F on O's site next to a vacancy of O in hexagonal La2O3 (P-3m1) (in its lowest form at each charge) was studied in DD-r²SCAN (remark: the spin is unsure; not checked against measurements), where its relaxation volume of the defect with charge -2, electron chemical potential at the VBM equals 8.9 Å^3 and its relaxation volume ΔV_rel of the -2 charge state, Fermi energy at the conduction band edge equals 7.9 Å^3.
Within DD-r²SCAN, Mg on Al's site next to Sr on La's site in rhombohedral LaAlO3 (R-3c) (in its lowest form at each charge) (remark: rough, as the host's stress is far from linear; the pair may not be bound; not checked against measurements) is found to have a relaxation volume of the defect with charge -2, electron chemical potential at the VBM of 7.8 Å^3, a relaxation volume ΔV_rel of the -2 charge state, Fermi energy at the conduction band edge of 10.5 Å^3, a ∂E^f/∂ε_biax, (001) plane, tensile ε > 0, q = -2, EF = VBM of -146 meV/%, a strain derivative of the defect formation energy for uniaxial stress along [100] (tensile strain positive), charge state -2, EF at the VBM, minimum over defect orientations of -48 meV/% and a strain coefficient of the formation energy (tension positive) for uniaxial loading along [100] with free lateral relaxation, most positive over orientations, charge -2, Fermi level at EV of -27 meV/%.
Within GGA-PBEsol, interstitial In in cubic Sc2O3 (Ia-3) (in the lowest form on its migration path) (remark: a rival form or path lies close; not checked against measurements) is found to have a relaxation volume of the defect with charge +1, electron chemical potential at the VBM of 17.8 Å^3 and a relaxation volume ΔV_rel of the +1 charge state, Fermi energy at the conduction band edge of 18.8 Å^3.
Within HSE, the H–Na complex (H_i–Na_Zn) in zinc-blende ZnS (minimum-energy configuration at every charge state) (remark: not checked against measurements) is found to have a relaxation volume in charge state 0 of 16.7 Å^3, a rate of change of formation energy with (001) in-plane biaxial tensile strain at charge 0 of -64 meV/%, a dE_f/dε for uniaxial stress ∥ [110] (ε > 0 in tension, q = 0, min. over orientations) of -51 meV/% and a highest slope of formation energy vs. tensile strain among defect orientations, uniaxial stress along [110], charge 0 of -15 meV/%.